Computed values

SCAN run on Pt₆AuAs in Fm3̄m, no. 225 finished: formation energy = 0.0 eV per atom
r2SCAN+D3(BJ) run on CaZn4SeTe4 in Imm2 finished: electron effective mass = 0.16 electron masses